DFT results

Task: estimate the evGW0 from PBE result for Cd(OH)2 (Cm).
Answer: Eg^dir (evGW₀) 4.27 eV

Task: estimate the evGW0 from r²SCAN result for MgF6 (I4/mmm, no. 139).
Answer: Eg^dir (evGW₀) 9.27 eV

Q: What does evGW0 from r²SCAN give for ZnGa2SiN4 (I-42m, no. 121)?
A: The Eg^dir (evGW₀) is 4.46 eV.

Task: estimate the evGW0 from r²SCAN result for InSiHS (P-3m1, no. 164).
Answer: Eg^dir (evGW₀) 1.94 eV

Q: What does evGW0 from r²SCAN give for Zn4SbPI2 (I-4, no. 82)?
A: The Eg^dir (evGW₀) is 2.74 eV.

Task: estimate the evGW0 from r²SCAN result for Ga6Ge2SiS3 (I-42d).
Answer: Eg^dir (evGW₀) 1.94 eV

Task: estimate the evGW0 from r²SCAN result for Bi4Ti3O12 (R3).
Answer: Eg^dir (evGW₀) 4.54 eV

Q: What does evGW0 from PBE give for AsOBr (P2_1, no. 4)?
A: The Eg^dir (evGW₀) is 3.73 eV.

Task: estimate the evGW0 from r²SCAN result for KNaH2 (R-3m).
Answer: Eg^dir (evGW₀) 6.94 eV

Q: What does evGW0 from PBE give for ScOBr (Pmmn)?
A: The Eg^dir (evGW₀) is 6.93 eV.

Task: estimate the evGW0 from PBE result for Zn2PI (P-4m2, no. 115).
Answer: Eg^dir (evGW₀) 2.74 eV

Task: estimate the evGW0 from r²SCAN result for beta-BaP2O6.
Answer: Eg^dir (evGW₀) 9.36 eV